Relaxed structures from a DFT study of Mg on Zn's site at the perfect screw dislocation in ZnS (F-43m)

They can include metastable forms and reference structures, such as a clean host or a free molecule. Learned potentials proposed many of the starting structures, and made any amorphous part.

The defect in the dipole's cell (MgS288Zn287), relaxed in r2SCAN:
576
Lattice="20.1315 -18.6379 1.9058 19.5898 18.6379 -1.9058 0 0 15.2456" pbc="T T T"
Zn 27.186 9.744 -0.751
Zn 24.975 6.64 -0.659
Zn 13.948 9.66 -0.682
S 24.98 8.972 -0.606
S 13.949 11.988 -0.63
S 22.779 5.851 -0.543
Zn 18.36 6.575 -0.531
S 18.363 8.908 -0.538
Zn 20.558 9.705 -0.514
S 20.551 12.036 -0.396
Zn 16.139 12.773 -0.435
Zn 22.744 12.834 -0.434
S 16.103 15.097 -0.186
S 22.698 15.163 -0.205
Zn 18.282 15.904 -0.132
S 1.879 -0.383 0.165
Zn 4.059 0.426 0.216
Zn 37.173 0.353 0.247
S 34.986 -0.456 0.336
Zn 11.922 -2.743 0.399
S 8.469 -0.35 0.41
S 4.029 2.75 0.443
Zn 32.724 3.446 0.633
Zn 6.22 3.536 0.619
S 29.741 -3.498 0.671
Zn 30.497 0.349 0.746
S 6.223 5.864 0.668
Zn 29.677 -5.825 0.822
S 30.514 2.677 0.832
S 32.711 5.783 0.781
Zn 8.432 6.607 0.889
Zn 28.294 6.616 1.016
Zn 10.639 9.692 0.966
Zn 9.796 -5.762 1.125
S 10.655 2.681 1.067
S 12.852 5.781 1.125
S 28.29 8.951 1.127
Zn 10.636 0.353 1.159
S 26.084 5.872 1.235
S 15.057 8.885 1.237
S 7.593 -6.556 1.305
Zn 12.865 3.444 1.27
Zn 26.076 3.545 1.281
Zn 15.055 6.553 1.281
Zn 23.867 9.737 1.316
S 9.809 -3.429 1.361
S 28.325 -0.399 1.423
S 17.284 2.682 1.443
S 19.472 5.814 1.381
Zn 21.667 6.612 1.365
S 21.67 8.944 1.384
Zn 17.253 9.672 1.365
S 23.862 12.07 1.45
Zn 31.827 -2.759 1.545
S 23.889 2.752 1.453
Zn 19.477 3.483 1.486
S 17.248 12.002 1.467
Zn 19.438 12.802 1.523
Zn 5.293 -2.664 1.634
S 15.129 -0.458 1.569
S 21.737 -0.383 1.734
Zn 17.314 0.352 1.655
Zn 23.916 0.427 1.675
Zn 21.578 15.937 1.73
S 19.394 15.129 1.751
S 19.66 -3.51 2.061
Zn 15.257 -2.763 2.074
Zn 21.841 -2.701 2.084
S 5.167 -0.358 2.104
S 38.3 -0.416 2.122
Zn 0.764 0.391 2.093
S 26.287 -3.451 2.225
Zn 19.748 -15.156 2.319
S 17.517 -6.637 2.347
Zn 19.707 -5.837 2.289
S 13.085 -3.556 2.311
Zn 33.842 0.314 2.294
Zn 7.338 0.449 2.318
S 17.555 -15.955 2.365
S 19.743 -12.824 2.427
Zn 21.938 -12.027 2.441
S 21.941 -9.695 2.425
Zn 17.524 -8.967 2.446
S 24.134 -6.57 2.361
Zn 28.47 -2.664 2.367
Zn 15.325 -12.084 2.529
Zn 24.138 -8.903 2.494
Zn 26.336 -5.79 2.475
S 31.667 -0.52 2.503
S 33.829 2.655 2.508
S 7.334 2.767 2.536
S 15.326 -9.752 2.577
Zn 13.107 -5.872 2.552
S 28.561 -9.696 2.686
Zn 31.606 6.581 2.714
S 30.778 -6.615 2.77
Zn 29.401 3.479 2.783
S 9.541 5.814 2.825
Zn 10.904 -8.917 2.861
Zn 9.538 3.479 2.928
S 29.4 5.814 2.89
S 11.745 8.904 2.901
S 10.904 -6.582 2.985
Zn 11.748 6.57 3.007
Zn 13.951 9.653 3.133
Zn 27.185 9.743 3.06
Zn 32.977 -5.883 3.179
Zn 6.474 -5.785 3.243
S 11.806 -0.52 3.215
S 13.969 2.651 3.208
S 27.2 2.746 3.158
S 16.163 5.78 3.203
Zn 24.974 6.64 3.154
S 24.979 8.971 3.205
S 13.954 11.98 3.19
Zn 27.203 0.422 3.35
Zn 16.166 3.446 3.327
S 22.777 5.85 3.268
Zn 18.359 6.575 3.28
S 18.363 8.908 3.273
Zn 20.558 9.705 3.297
S 32.964 -3.566 3.436
Zn 8.592 -2.62 3.42
Zn 13.982 0.31 3.425
S 20.589 2.719 3.405
Zn 22.778 3.52 3.355
S 20.551 12.036 3.415
Zn 16.142 12.77 3.379
Zn 22.743 12.835 3.377
S 6.423 -3.448 3.491
S 18.439 -0.417 3.591
S 25.027 -0.364 3.594
Zn 20.623 0.391 3.617
S 16.107 15.094 3.632
S 22.698 15.164 3.606
Zn 35.132 -2.761 3.651
Zn 18.284 15.904 3.681
Zn 18.548 -2.735 3.944
S 16.369 -3.544 3.999
S 22.967 -3.476 4.016
S 1.879 -0.383 3.976
Zn 4.059 0.427 4.027
Zn 25.152 -2.668 4.081
S 34.991 -0.456 4.148
Zn 37.177 0.354 4.059
S 20.861 -15.92 4.212
S 20.821 -6.603 4.207
Zn 16.408 -5.867 4.249
Zn 23.014 -5.806 4.245
Zn 11.922 -2.743 4.21
S 8.469 -0.35 4.221
Zn 16.438 -15.19 4.293
Zn 23.051 -15.119 4.258
S 23.049 -12.789 4.349
Zn 18.631 -12.063 4.339
S 18.633 -9.73 4.349
Zn 20.829 -8.934 4.324
S 4.03 2.751 4.255
S 16.434 -12.856 4.419
S 25.251 -9.67 4.416
S 14.218 -6.651 4.446
S 27.454 -6.562 4.416
S 29.678 -3.448 4.4
Zn 32.725 3.448 4.446
Zn 6.22 3.538 4.43
Zn 25.246 -12.002 4.465
Zn 14.218 -8.979 4.496
S 6.224 5.866 4.479
Zn 27.457 -8.9 4.564
Zn 29.66 -5.782 4.616
Zn 30.498 0.352 4.557
S 30.516 2.681 4.645
S 32.711 5.785 4.593
S 12.01 -9.722 4.736
Zn 8.433 6.611 4.7
Zn 28.292 6.612 4.825
Zn 10.635 9.711 4.772
Zn 9.796 -5.762 4.937
S 10.655 2.68 4.879
S 12.853 5.779 4.939
S 28.29 8.948 4.937
Zn 10.636 0.353 4.971
S 26.086 5.858 5.038
S 7.593 -6.557 5.117
Zn 12.866 3.442 5.083
Zn 26.085 3.526 5.076
Zn 15.057 6.55 5.094
S 15.059 8.882 5.051
Zn 23.866 9.738 5.126
S 9.809 -3.43 5.172
S 19.471 5.814 5.192
Zn 21.666 6.612 5.176
S 21.67 8.944 5.195
Zn 17.255 9.67 5.178
Zn 31.791 -2.743 5.34
S 28.328 -0.363 5.271
S 17.283 2.682 5.254
S 23.892 2.748 5.26
Zn 19.475 3.483 5.297
S 17.25 12 5.28
S 23.862 12.071 5.261
Zn 19.439 12.802 5.335
Zn 5.293 -2.664 5.445
S 15.128 -0.458 5.38
S 21.739 -0.384 5.543
Zn 17.313 0.352 5.466
Zn 23.92 0.424 5.485
Zn 21.58 15.937 5.542
S 19.397 15.128 5.564
S 19.663 -3.51 5.871
Zn 15.256 -2.763 5.886
Zn 21.847 -2.702 5.891
S 5.167 -0.357 5.915
S 38.302 -0.416 5.934
Zn 0.765 0.392 5.905
S 26.283 -3.449 6.039
Zn 19.749 -15.155 6.13
Zn 19.708 -5.837 6.1
S 13.084 -3.557 6.122
Zn 28.454 -2.626 6.139
Zn 33.844 0.313 6.104
Zn 7.338 0.45 6.13
S 17.556 -15.954 6.177
S 19.743 -12.824 6.238
S 21.941 -9.694 6.236
S 17.518 -6.636 6.158
S 24.133 -6.569 6.173
Zn 15.325 -12.083 6.341
Zn 21.938 -12.027 6.252
Zn 17.524 -8.966 6.257
Zn 24.139 -8.902 6.306
Zn 26.335 -5.787 6.289
S 31.666 -0.517 6.315
S 33.83 2.654 6.319
S 7.335 2.768 6.347
S 15.327 -9.752 6.388
Zn 13.106 -5.872 6.363
S 28.562 -9.691 6.498
Zn 31.606 6.583 6.526
S 30.768 -6.592 6.564
Zn 29.4 3.483 6.595
S 9.541 5.816 6.636
Zn 10.903 -8.919 6.672
Zn 9.539 3.481 6.739
S 29.401 5.819 6.702
S 11.742 8.913 6.707
S 10.903 -6.584 6.796
Zn 11.747 6.578 6.816
Zn 13.95 9.657 6.943
Zn 27.185 9.744 6.869
Zn 32.971 -5.875 6.987
S 11.806 -0.52 7.027
S 13.97 2.65 7.02
S 27.196 2.764 6.973
S 16.165 5.779 7.016
Zn 24.975 6.637 6.955
S 24.98 8.97 7.012
S 13.951 11.984 6.996
Zn 6.474 -5.785 7.054
Zn 16.167 3.445 7.139
S 22.778 5.849 7.077
Zn 18.361 6.574 7.092
S 18.364 8.907 7.086
Zn 20.559 9.705 7.109
S 32.949 -3.559 7.234
Zn 8.592 -2.62 7.232
Zn 13.983 0.309 7.237
Zn 27.198 0.445 7.177
S 20.59 2.718 7.214
Zn 22.78 3.518 7.162
S 20.552 12.036 7.227
Zn 16.14 12.771 7.189
Zn 22.744 12.835 7.189
S 6.423 -3.448 7.302
S 18.439 -0.417 7.401
S 25.026 -0.359 7.408
Zn 20.622 0.391 7.426
S 16.106 15.095 7.438
S 22.699 15.164 7.418
Zn 35.12 -2.762 7.46
Zn 18.284 15.904 7.491
S 16.37 -3.543 7.81
S 22.968 -3.475 7.826
Zn 18.549 -2.735 7.753
S 1.879 -0.382 7.788
Zn 4.059 0.427 7.839
Zn 25.153 -2.664 7.896
Zn 37.176 0.353 7.871
S 20.862 -15.919 8.023
S 20.821 -6.602 8.019
Zn 11.922 -2.743 8.021
S 34.99 -0.456 7.96
S 8.47 -0.349 8.032
Zn 16.438 -15.19 8.104
Zn 23.052 -15.119 8.07
Zn 20.829 -8.933 8.135
Zn 16.409 -5.866 8.06
Zn 23.015 -5.804 8.057
S 4.03 2.751 8.066
S 16.434 -12.856 8.23
S 23.05 -12.788 8.16
Zn 18.631 -12.063 8.151
S 18.634 -9.73 8.161
S 25.251 -9.668 8.228
S 27.454 -6.558 8.228
S 29.667 -3.432 8.188
Zn 6.22 3.538 8.241
Zn 25.247 -12 8.276
Zn 14.218 -8.978 8.307
S 14.218 -6.65 8.257
Zn 32.726 3.449 8.257
S 6.225 5.866 8.29
Zn 27.457 -8.896 8.376
Zn 29.658 -5.765 8.42
Zn 30.49 0.358 8.37
S 32.712 5.787 8.404
S 12.01 -9.72 8.547
S 30.516 2.686 8.457
Zn 8.433 6.613 8.511
Zn 28.293 6.618 8.635
Zn 10.633 9.718 8.58
Zn 9.796 -5.762 8.748
S 10.656 2.681 8.69
S 12.853 5.781 8.748
S 28.29 8.953 8.748
Zn 10.636 0.354 8.782
S 26.083 5.874 8.848
S 7.593 -6.557 8.927
Zn 12.866 3.445 8.893
Zn 26.076 3.548 8.884
Zn 15.056 6.553 8.905
S 15.058 8.884 8.862
Zn 23.868 9.736 8.936
S 9.809 -3.43 8.983
S 19.473 5.813 9.004
Zn 21.668 6.611 8.987
S 21.671 8.943 9.007
Zn 17.255 9.671 8.989
Zn 31.778 -2.743 9.142
S 28.324 -0.354 9.088
S 17.285 2.682 9.066
S 23.889 2.752 9.07
Zn 19.478 3.482 9.109
S 17.249 12.001 9.09
S 23.863 12.07 9.072
Zn 19.439 12.801 9.146
S 15.129 -0.458 9.192
Zn 5.294 -2.663 9.257
Zn 17.315 0.352 9.277
Zn 23.913 0.427 9.294
S 21.734 -0.383 9.353
S 19.397 15.128 9.374
Zn 21.579 15.937 9.353
S 19.661 -3.51 9.681
Zn 15.257 -2.763 9.697
Zn 21.843 -2.702 9.7
S 5.168 -0.357 9.727
S 38.301 -0.416 9.747
Zn 0.764 0.391 9.716
S 26.284 -3.445 9.85
Zn 19.749 -15.155 9.942
Zn 19.708 -5.837 9.911
S 13.085 -3.556 9.933
Zn 33.842 0.314 9.914
Zn 7.338 0.45 9.941
S 17.557 -15.955 9.988
S 19.744 -12.824 10.049
S 21.942 -9.694 10.048
S 17.518 -6.636 9.969
S 24.134 -6.567 9.985
Zn 28.459 -2.62 9.952
Zn 21.939 -12.026 10.063
Zn 17.524 -8.966 10.069
Zn 24.139 -8.901 10.117
Zn 26.336 -5.782 10.102
S 31.664 -0.513 10.124
S 33.832 2.656 10.129
Zn 15.326 -12.082 10.152
S 15.327 -9.751 10.199
Zn 13.107 -5.871 10.175
S 7.335 2.768 10.158
S 28.562 -9.69 10.309
Zn 31.608 6.587 10.337
S 30.765 -6.586 10.37
Zn 29.4 3.493 10.404
S 9.541 5.816 10.446
Zn 10.904 -8.916 10.483
S 29.402 5.828 10.512
S 11.742 8.913 10.514
S 10.904 -6.581 10.607
Zn 9.539 3.481 10.55
Zn 11.747 6.579 10.626
Zn 27.186 9.745 10.682
Zn 32.968 -5.875 10.794
S 11.806 -0.519 10.838
S 13.971 2.652 10.831
S 27.19 2.794 10.778
S 16.165 5.78 10.826
Zn 24.975 6.641 10.771
S 24.98 8.973 10.826
Zn 13.949 9.66 10.753
S 13.949 11.988 10.806
Zn 6.474 -5.785 10.865
S 22.779 5.85 10.89
Zn 18.361 6.574 10.903
S 18.364 8.907 10.897
Zn 20.559 9.704 10.92
S 32.957 -3.558 11.029
Zn 8.593 -2.62 11.043
Zn 13.983 0.31 11.048
Zn 27.178 0.481 10.966
S 20.591 2.719 11.027
Zn 16.168 3.446 10.95
Zn 22.781 3.52 10.975
S 20.551 12.036 11.038
Zn 16.139 12.772 10.999
Zn 22.744 12.834 11
S 6.424 -3.448 11.114
S 18.44 -0.417 11.214
S 25.02 -0.355 11.215
Zn 20.623 0.391 11.239
S 16.107 15.095 11.247
S 22.699 15.163 11.229
Zn 35.125 -2.761 11.267
Zn 18.285 15.904 11.301
S 16.371 -3.543 11.621
S 22.961 -3.474 11.634
Zn 18.55 -2.735 11.565
S 1.879 -0.383 11.599
Zn 25.147 -2.664 11.704
Zn 4.059 0.427 11.65
Zn 37.173 0.353 11.683
S 20.862 -15.92 11.835
S 20.821 -6.602 11.83
Zn 11.922 -2.742 11.833
S 34.986 -0.456 11.772
S 8.47 -0.349 11.844
Zn 16.44 -15.19 11.915
Zn 23.052 -15.119 11.881
Zn 20.829 -8.933 11.946
Zn 16.409 -5.866 11.871
Zn 23.014 -5.803 11.869
S 4.03 2.751 11.878
S 16.435 -12.855 12.041
S 23.049 -12.789 11.972
Zn 18.632 -12.063 11.962
S 18.634 -9.73 11.972
S 25.251 -9.669 12.039
S 27.454 -6.559 12.039
S 29.667 -3.424 11.994
Zn 25.247 -12.001 12.088
Zn 14.22 -8.976 12.118
S 14.219 -6.649 12.069
Zn 6.22 3.538 12.053
Zn 32.733 3.458 12.066
S 6.225 5.865 12.102
Zn 27.457 -8.895 12.187
Zn 29.654 -5.749 12.225
Zn 30.497 0.38 12.168
S 32.715 5.793 12.215
S 30.524 2.705 12.265
Zn 8.433 6.611 12.322
S 12.011 -9.716 12.358
Zn 28.294 6.619 12.449
Zn 10.636 9.715 12.388
S 10.656 2.681 12.501
Zn 9.796 -5.761 12.559
Zn 10.636 0.354 12.593
S 12.853 5.782 12.558
S 28.291 8.954 12.561
S 7.593 -6.556 12.739
Zn 12.866 3.445 12.704
Zn 26.078 3.549 12.702
S 26.084 5.876 12.665
Zn 15.056 6.554 12.715
S 15.057 8.886 12.672
Zn 23.868 9.737 12.75
S 9.81 -3.429 12.795
S 19.473 5.814 12.816
Zn 21.668 6.611 12.799
S 21.671 8.944 12.818
Zn 17.254 9.672 12.8
Zn 31.789 -2.756 12.93
S 28.313 -0.271 12.862
S 17.285 2.682 12.877
S 23.891 2.754 12.885
Zn 19.478 3.482 12.921
S 17.248 12.002 12.901
S 23.863 12.07 12.884
S 15.129 -0.457 13.003
Zn 19.438 12.802 12.957
Zn 5.294 -2.664 13.068
Zn 17.314 0.352 13.089
Zn 23.915 0.429 13.104
S 21.737 -0.382 13.167
S 19.395 15.128 13.186
Zn 21.579 15.936 13.165
S 19.662 -3.509 13.494
Zn 15.258 -2.762 13.508
Zn 21.845 -2.702 13.512
S 5.168 -0.358 13.538
Zn 0.764 0.391 13.527
S 38.301 -0.417 13.557
Zn 19.708 -5.836 13.722
S 13.086 -3.556 13.745
S 26.256 -3.455 13.655
Zn 33.834 0.307 13.727
S 17.555 -15.955 13.8
Zn 19.748 -15.156 13.753
S 17.519 -6.635 13.781
S 24.129 -6.574 13.797
Zn 7.338 0.449 13.752
S 19.742 -12.825 13.861
Zn 21.937 -12.028 13.875
S 21.939 -9.697 13.859
Zn 17.526 -8.965 13.88
Zn 24.137 -8.906 13.928
Zn 26.327 -5.783 13.908
Mg 28.507 -2.531 13.892
S 31.647 -0.523 13.928
S 33.827 2.65 13.941
Zn 15.33 -12.079 13.963
S 15.329 -9.749 14.011
Zn 13.108 -5.871 13.986
S 7.335 2.767 13.97
S 28.563 -9.691 14.119
Zn 31.609 6.586 14.149
S 30.768 -6.589 14.177
Zn 29.405 3.49 14.216
Zn 10.905 -8.915 14.295
S 9.541 5.815 14.258
S 29.403 5.824 14.326
S 11.742 8.911 14.326
S 10.904 -6.581 14.419
Zn 9.539 3.48 14.362
Zn 11.747 6.577 14.437
Zn 32.969 -5.867 14.605
S 11.806 -0.519 14.65
S 13.97 2.652 14.642
S 27.193 2.796 14.604
S 16.164 5.781 14.637
Zn 6.474 -5.785 14.677
S 32.954 -3.55 14.841
Zn 27.18 0.489 14.784
S 20.591 2.719 14.839
Zn 16.167 3.446 14.761
Zn 22.781 3.52 14.788
S 6.423 -3.448 14.925
Zn 8.593 -2.62 14.855
Zn 13.983 0.31 14.859
S 18.44 -0.417 15.026
S 25.024 -0.354 15.03
Zn 35.125 -2.761 15.075
Zn 20.623 0.391 15.051
S 16.371 -3.543 15.433
Zn 18.549 -2.735 15.377
S 22.957 -3.475 15.454
Zn 25.138 -2.669 15.506
S 20.861 -15.92 15.646
S 20.819 -6.603 15.642
Zn 16.435 -15.193 15.727
Zn 23.051 -15.12 15.693
Zn 16.409 -5.866 15.683
Zn 23.013 -5.805 15.679
S 23.049 -12.79 15.783
Zn 18.63 -12.064 15.774
S 18.633 -9.731 15.784
Zn 20.828 -8.934 15.758
S 27.457 -6.563 15.849
S 16.433 -12.858 15.853
Zn 25.246 -12.003 15.899
S 25.25 -9.671 15.851
Zn 14.219 -8.976 15.93
S 14.219 -6.649 15.88
Zn 27.455 -8.901 15.997
S 12.011 -9.717 16.17
